First-principles data

Crystal & Symmetry & Theory & Remark & Shear sound speed (polycrystalline) [km/s] & θ$_D$ from the mean sound velocity [K] & observed \\
\hline
ordered Sr$_{0.5}$Ca$_{0.5}$Sb$_2$ & P$\bar{1}$ & PET-OMat-S (machine-learned potential) & - & 1.751 & 184.6 & - \\
Ni$_2$PdPt$_3$Sb$_6$ & R$\bar{3}$ & MACE-MPA-0 (machine-learned potential) & - & 1.891 & 232.6 & - \\
ordered Al$_{0.75}$Ga$_{1.25}$SiO$_5$ & P1 & SevenNet-0 (machine-learned potential) & - & 3.912 & 568.0 & - \\
CaGePdRuSi & C222$_1$ & PET-OMat-S (machine-learned potential) & - & 2.982 & 377.8 & - \\
GeP$_6$Si$_2$Zn$_3$ & C2 & B3LYP & - & 3.991 & 483.2 & - \\
ordered Nb$_3$Mo$_{0.5}$W$_{1.5}$ & Amm2 & PET-OMAD-S (machine-learned potential) & - & 2.140 & 281.1 & - \\
Pt4AgTi5 & Pmmm & GGA-PBEsol & - & 2.593 & 348.8 & - \\
As$_3$BGaIn & Cm & GGA-PBEsol & - & 2.885 & 347.0 & - \\
Br$_4$I$_2$Na$_2$Te & C2/m & GGA-PBEsol & - & 1.048 & 109.1 & - \\
Co$_2$FeIr$_6$Zr$_3$ & C2/m & PET-OMat-S (machine-learned potential) & not the ground state & 2.795 & 376.6 & - \\
La2Se3S & Imm2 & GGA-PBEsol & - & 1.980 & 217.7 & - \\
ScAlO3 & Pmc21 & GGA-PBEsol & - & 4.760 & 734.4 & ScAlO3 (perovskite, Pnma): transverse speed of sound = 5.72 km/s (isotropic aggregate value) \\
Ba$_2$Bi$_3$PZn$_4$ & C222 & MACE-MPA-0 (machine-learned potential) & doubtful: it relaxed to a cell whose proportions differ from the given one's by over 8% & 1.214 & 136.5 & - \\
CuLa$_2$OsSi$_6$ & Amm2 & PET-OMAD-S (machine-learned potential) & - & 2.517 & 323.9 & - \\
CuNiRhZr & Pmmm & GGA-PBEsol & - & 2.967 & 412.2 & - \\
Ba$_3$Hf$_3$P$_4$Sb$_2$ & P$\bar{1}$ & SevenNet-l3i5 (machine-learned potential) & - & 2.151 & 237.4 & - \\
ordered Al$_{0.8}$Ga$_{0.2}$P$_{0.2}$As$_{0.8}$ & R3m & r²SCAN & - & 3.525 & 413.5 & - \\
Al$_2$K$_2$Po$_3$Te & Fmm2 & DFT-LDA & - & 1.602 & 167.2 & - \\
Cr$_2$Ni$_5$Pt & I4/mmm & MACE-MPA-0 (machine-learned potential) & - & 3.262 & 470.9 & - \\
CuGaHg$_2$S$_2$Se$_2$ & P1 & GGA-PBEsol & - & 1.812 & 212.9 & - \\
K$_2$S$_3$SbScTe & Pm & GGA-PBEsol & - & 2.482 & 276.4 & - \\
ScAlPAs & Cc & GGA-PBEsol & - & 1.809 & 212.2 & - \\
ordered Ba$_{0.5}$Sr$_{0.5}$MgSe$_{0.5}$S$_{1.5}$ & Pmm2 & PET-OMat-S (machine-learned potential) & - & 2.585 & 290.8 & - \\
Ag$_2$CaS$_4$Si & I222 & GGA-PBEsol & - & 1.839 & 226.3 & - \\